DFT results

When trigonal Pd$_3$Bi$_5$Te [P3m1] is calculated with DFT-PBEsol, the formation energy is -0.28 eV per atom.